1. wurtzite GaN in P6$_{3}$mc, magnesium substitutional on gallium adjacent to a lithium substitutional on gallium, -1 charge state, spin-1, near-Cs symmetry: HSE summed spin population Σρ(Ga) -0.03 electrons, summed spin population Σρ(Li) 0.07 electrons, summed spin population Σρ(Mg) 0.01 electrons, summed spin population Σρ(N) 1.96 electrons
2. InGaZnO$_{4}$ in P2/m, tungsten substitutional on indium adjacent to a lithium substitutional on zinc, Ga and Zn arranged in rows, spin-1/2 defect of charge +1, on the In site surrounded by 6 O at 2.19 Å on average, symmetry close to C1: DD-PBE0 on HSE06 geometries (remark: sensitive to the k-mesh) summed spin population Σρ(Ga) 0.01 electrons, summed spin population Σρ(In) 0.03 electrons, summed spin population Σρ(Li) 0.00 electrons, summed spin population Σρ(O) 0.19 electrons, summed spin population Σρ(W) 0.77 electrons, summed spin population Σρ(Zn) 0.00 electrons
3. beta-Ga2O3 in C2/m, N on O's site next to Zn on Ga's site, charge +3, spin 1/2, on the Ga site with 4 O at a mean 1.84 Å and the O site with 3 Ga at a mean 1.91 Å, about Cs symmetry: DD-PBE0 on HSE06 geometries summed spin population Σρ(Ga) 0.03 electrons, summed spin population Σρ(N) 0.66 electrons, summed spin population Σρ(O) 0.29 electrons, summed spin population Σρ(Zn) 0.02 electrons
4. rutile SnO$_{2}$ in P4$_{2}$/mnm, indium substitutional on tin adjacent to a gallium substitutional on tin, charge state -1, total spin 1/2, point group approx. Cs: PBEsol on HSE06 geometries summed spin population Σρ(Ga) -0.01 electrons, summed spin population Σρ(In) 0.00 electrons, summed spin population Σρ(O) 1.03 electrons, summed spin population Σρ(Sn) -0.02 electrons
5. monoclinic ZrO$_{2}$ in P2$_{1}$/c, gallium substitutional on zirconium, charge state +2, total spin 3/2, approximate point group C1: PBEsol on HSE06 geometries (remark: a lower, rearranged state exists) summed spin population Σρ(Ga) -0.01 electrons, summed spin population Σρ(O) 3.10 electrons, summed spin population Σρ(Zr) -0.09 electrons